GGA-PBEsol predicts that Nb5VMo2 [C2] has a DOS near EF (about ±0.2 eV) of 1.031 states/eV per atom.

BLYP predicts that K2MgI4 [I4/mmm] has a calculated smallest valence-to-conduction band gap at the same k-point of 2.636 eV.